Computed values

gaseous Ni(CO)2(PH3), name: dicarbonyl(phosphine)nickel / ωB97M-V without VV10//ωB97X-D3(BJ) / permanent electric dipole moment: 2.88 D
gaseous RuO3(OSiH3)(OH) / ωB97X-D3(BJ) (remark: a species has a lower, rearranged form) / magnitude of the dipole moment: 1.53 D
gaseous SiHMe, name: hydrido(methyl)silicon / ωB97M-V without VV10//ωB97X-D3(BJ) / permanent electric dipole moment: 0.98 D
single gas-phase pair of neutral Y and Pd atoms, lowest electronic state found, positive when Pd carries the partial positive charge / scalar-relativistic r²SCAN / μ at 0.7 Å separation: -5.07 D / μ at 0.8 Å separation: -4.09 D / μ at 0.9 Å separation: -4.33 D / μ at 1 Å separation: -4.74 D / μ at 1.1 Å separation: -5.03 D / μ at 1.2 Å separation: -5.10 D
gaseous GaC8H20N, the monomer of Ga2(NEt2)2(tBu)2H2, from the crystal with space group P21/c, 2 formula units per primitive cell / rev-vdW-DF2 / dipole moment magnitude: 0.84 D
gaseous [La(vinyl)3]2 / PBE0-D3(BJ) / total dipole moment: 0.37 D / E_HOMO: -6.23 eV / calculated HOMO–LUMO gap: 4.68 eV / E_ZPVE: 634.9 kJ/mol / entropy at 298 K and standard pressure: 686 J/(mol K) / ω of the strongest IR band (harmonic): 434 cm-1
gaseous Cu(hfac)2(SMe2), hfac: hexafluoroacetylacetonato / PBE0-D3(BJ) / total dipole moment: 2.80 D / E_HOMO: -7.11 eV / calculated HOMO–LUMO gap: 3.99 eV / E_ZPVE: 557.9 kJ/mol / entropy at 298 K and standard pressure: 849 J/(mol K) / ω of the strongest IR band (harmonic): 1240 cm-1
gaseous W(C2H5)I(CO)5 / ωB97X-D3(BJ) / magnitude of the dipole moment: 2.92 D
single gas-phase pair of neutral Mo and Au atoms, lowest electronic state found, positive when Au carries the partial positive charge / scalar-relativistic r²SCAN / μ at 0.8 Å separation: -1.18 D / μ at 0.9 Å separation: -0.98 D / μ at 1 Å separation: -1.02 D / μ at 1.1 Å separation: -4.58 D / μ at 1.2 Å separation: -4.88 D / μ at 1.3 Å separation: -0.27 D
single gas-phase pair of neutral Sc and Sn atoms, lowest electronic state found, positive when Sn carries the partial positive charge / scalar-relativistic r²SCAN / μ at 0.25 Å separation: 0.52 D / μ at 0.3 Å separation: 2.23 D / μ at 0.35 Å separation: 1.60 D / μ at 0.4 Å separation: 1.85 D / μ at 0.45 Å separation: 1.80 D / μ at 0.5 Å separation: -3.77 D
gaseous Te(NH2)2 / PBE0-D3(BJ) / total dipole moment: 2.18 D / E_HOMO: -6.04 eV / calculated HOMO–LUMO gap: 5.31 eV / E_ZPVE: 136.0 kJ/mol / entropy at 298 K and standard pressure: 296 J/(mol K) / ω of the strongest IR band (harmonic): 478 cm-1
gaseous Sb(iPr)Cl2 / PBE0-D3(BJ) / total dipole moment: 3.25 D / E_HOMO: -7.28 eV / calculated HOMO–LUMO gap: 5.74 eV / E_ZPVE: 251.2 kJ/mol / entropy at 298 K and standard pressure: 408 J/(mol K) / ω of the strongest IR band (harmonic): 350 cm-1
gaseous MnC8H28N2Si4, the monomer of Mn2(C4H14NSi2)4 (C4H14NSi2 has SMILES C[SiH](C)[N-][SiH](C)C), from the crystal with space group P-1, 1 formula unit per primitive cell / rev-vdW-DF2 (remark: the crystal's bond lengths may be wrong, to judge by measurements) / dipole moment magnitude: 0.09 D
single gas-phase pair of neutral Y and Cd atoms, lowest electronic state found, positive when Cd carries the partial positive charge / scalar-relativistic r²SCAN / μ at 0.7 Å separation: -5.20 D / μ at 0.8 Å separation: -4.56 D / μ at 0.9 Å separation: -4.76 D / μ at 1 Å separation: -5.29 D / μ at 1.1 Å separation: -5.84 D / μ at 1.2 Å separation: -6.29 D
gaseous Sn(iPrCp)2 / PBE0-D3(BJ) / total dipole moment: 0.30 D / E_HOMO: -5.97 eV / calculated HOMO–LUMO gap: 5.18 eV / E_ZPVE: 879.2 kJ/mol / entropy at 298 K and standard pressure: 580 J/(mol K) / ω of the strongest IR band (harmonic): 3120 cm-1
gaseous WOF4(OMe2) / PBE0-D3(BJ) / total dipole moment: 4.75 D / E_HOMO: -9.12 eV / calculated HOMO–LUMO gap: 5.98 eV / E_ZPVE: 250.4 kJ/mol / entropy at 298 K and standard pressure: 452 J/(mol K) / ω of the strongest IR band (harmonic): 673 cm-1
gaseous Si(NMe2)3(OiPr) / PBE0-D3(BJ) / total dipole moment: 0.94 D / E_HOMO: -5.91 eV / calculated HOMO–LUMO gap: 5.66 eV / E_ZPVE: 915.1 kJ/mol / entropy at 298 K and standard pressure: 595 J/(mol K) / ω of the strongest IR band (harmonic): 1027 cm-1
gaseous W(iPr-guan)(C3H7N)Cl3 (C3H7N has SMILES CC(C)[N-2]), from the crystal with space group P-1, 2 formula units per primitive cell, an ordered model of a disordered crystal / rev-vdW-DF2 / dipole moment magnitude: 6.82 D / mean distance between bonded tungsten and chlorine atoms: 2.365 Å / mean distance between bonded tungsten and nitrogen atoms: 2.019 Å
gaseous Al(NCO)2, name: bis(isocyanato)aluminium / ωB97M-V without VV10//ωB97X-D3(BJ) / permanent electric dipole moment: 2.03 D
gaseous SnMe3(CF3), name: trimethyl(trifluoromethyl)tin / ωB97M-V without VV10//ωB97X-D3(BJ) / permanent electric dipole moment: 3.47 D
gaseous Rh(EtCp)(chd), chd: 1,3-cyclohexadiene / PBE0-D3(BJ) / total dipole moment: 0.51 D / E_HOMO: -5.54 eV / calculated HOMO–LUMO gap: 5.30 eV / E_ZPVE: 698.4 kJ/mol / entropy at 298 K and standard pressure: 473 J/(mol K) / ω of the strongest IR band (harmonic): 3025 cm-1
an isolated pair of neutral Cs and Pb atoms, lowest electronic state found, positive if the Pb end is positive / scalar-relativistic r²SCAN / μ at 2.6 Å separation: -5.62 D / μ at 2.8 Å separation: -6.99 D / μ at 3 Å separation: -8.06 D
gaseous InCl(OiPr), name: chloro(isopropoxo)indium / ωB97M-V without VV10//ωB97X-D3(BJ) / permanent electric dipole moment: 3.90 D
gaseous CH3N(CH3)SiH(SiH3)N(CH3)CH3 / ωB97X-D3(BJ) / magnitude of the dipole moment: 1.39 D
gaseous RuHI2 / PBE0-D3(BJ) / total dipole moment: 0.51 D / E_HOMO: -7.38 eV / calculated HOMO–LUMO gap: 3.34 eV / E_ZPVE: 19.0 kJ/mol / entropy at 298 K and standard pressure: 353 J/(mol K) / ω of the strongest IR band (harmonic): 278 cm-1
gaseous CH3CH(CH3)OH / PBE0-D3(BJ) / dipole moment (magnitude): 1.60 D / E_HOMO: -7.81 eV / calculated HOMO-LUMO gap: 7.58 eV / zero-point energy, E_ZPE: 283.9 kJ/mol / entropy S°(T) at T = 298 K: 304 J/(mol K)
gaseous Zn(SiF2CH3)(CH3) / ωB97X-D3(BJ) / magnitude of the dipole moment: 2.41 D
gaseous ZnEt2(NHMe2), name: (dimethylamine)diethylzinc / ωB97M-V without VV10//ωB97X-D3(BJ) / permanent electric dipole moment: 3.75 D
gaseous Zr(C5H5)2(CH6B)2 (CH6B has SMILES [BH3-]C), from the crystal with space group Pna21, 4 formula units per primitive cell / rev-vdW-DF2 / dipole moment magnitude: 4.93 D / mean distance between bonded zirconium and carbon atoms: 2.529 Å / mean distance between bonded zirconium and boron atoms: 2.580 Å
gaseous MoO(acac)2(OH)Cl, acac: acetylacetonate / ωB97X-D3(BJ) / magnitude of the dipole moment: 8.17 D
gaseous Ti(NMe2)3(SH) / PBE0-D3(BJ) / total dipole moment: 3.20 D / E_HOMO: -6.23 eV / calculated HOMO–LUMO gap: 5.40 eV / E_ZPVE: 667.4 kJ/mol / entropy at 298 K and standard pressure: 566 J/(mol K) / ω of the strongest IR band (harmonic): 2979 cm-1
single gas-phase pair of neutral Hf and Ta atoms, lowest electronic state found, positive when Ta carries the partial positive charge / scalar-relativistic r²SCAN / μ at 0.4 Å separation: -0.29 D / μ at 0.45 Å separation: 0.30 D / μ at 0.5 Å separation: -0.40 D / μ at 0.6 Å separation: 0.04 D / μ at 0.7 Å separation: 0.08 D / μ at 0.8 Å separation: 0.10 D